Calculations on Ca substituting for Ba in Ba2Au4Ga3Sb (space group C222) (1 in 6) with PBEsol yield an energy of substitution of 0.37 eV.